DFT results

Within SevenNet-0 (machine-learned potential), Sc$_6$SiTe$_5$ [C2/m] is found to have a cell volume per atom of 24.7 Å3/atom. Within PBEsol, WTi2S6 [P-31m] is found to have a cell volume per atom of 18.0 Å3/atom. K$_3$YCl$_6$ [R$\bar{3}$] was studied in r2SCAN (remark: doubtful), where its hole effective mass (harmonic mean over directions) equals 1.587 mₑ. Within PBEsol, Ba$_2$Sr$_2$Au$_4$As$_3$P [C2] (remark: doubtful: it relaxed to a cell whose proportions differ from the given one's by over 8%) is found to have a DOS near E$_F$ (about ±0.4 eV) of 0.265 states/eV per atom and an enthalpy of mixing ΔH$_{mix}$ from the I$\bar{4}$m2 end members BaSrAu$_2$P$_2$ and BaSrAu$_2$As$_2$ of 1.206 meV per atom. Within AM05, LaZnGa$_3$ [P$\bar{1}$] is found to have a DOS near E$_F$ (about ±0.4 eV) of 0.317 states/eV per atom. CuTa$_2$O$_6$ [P$\bar{1}$] was studied in PBEsol (remark: not the ground state; doubtful: the gap is so narrow that the bands may be inverted), where its CBM effective mass equals 1.89 mₑ. A (100)-oriented surface of CuBiS$_2$ [Fdd2] (slab thickness = 7.6 Å) was studied in HSE06, where its surface energy γ equals 0.08 J m-2. A (110) film of YAg2In (about 10 Å thick, with Cu for the outermost Ag) was studied in r2SCAN, where its DOS near E$_F$ (about ±0.2 eV) equals 0.518 states/eV per atom. Within PET-MAD-S 1.6 (machine-learned potential), Ti substituting for Nb in Nb2PdAl3 [P63/mmc] (1 in 12) is found to have a substitution energy of 0.09 eV. Within HSE06, a neutral Nb-on-Ta antisite defect in Li$_2$TaNbO$_6$ [Pmm2] (40-site supercell) is found to have a computed largest spacing between adjacent energy levels near the Fermi level of 3.388 eV and a computed energy of the lowest unoccupied state relative to the highest occupied state of 3.388 eV. Ti$_3$Ru$_2$Rh [P4/mmm] was studied in r2SCAN, where its DOS near E$_F$ (about ±0.4 eV) equals 0.681 states/eV per atom. Within HSE03, a (10$\bar{1}$0)-oriented surface of ScRhAs [P$\bar{6}$2m] (slab thickness = 11.4 Å) is found to have a work function Φ of 3.54 eV. Within HSE06, a neutral C interstitial in BaFeAl$_3$ [Pm$\bar{3}$m] (pure-element reservoirs, 35-atom supercell) (remark: doubtful: it includes the strain energy of another functional's geometry) is found to have a formation energy E$_f$ of 1.71 eV. A Pb substitutional on Bi in YbAgBi [P6$_3$mc] (1-in-12 replacement) was studied in optB86b-vdW (remark: doubtful: it includes the strain energy of another functional's geometry), where its substitution energy equals 0.50 eV. Ta$_4$Nb$_5$ [P$\bar{3}$m1] was studied in PBEsol, where its lowest zone-centre optic mode frequency (negative when imaginary) equals 63.69 cm-1. A (100)-oriented surface of Hf$_4$AlP [I422] (slab thickness = 16.3 Å) was studied in r2SCAN, where its avg. NN distance r$_{NN}$ equals 2.698 angstrom, its separation of the film's two opposite outermost atomic planes equals 14.83 angstrom and its shortest interatomic distance d$_{min}$ equals 2.591 angstrom.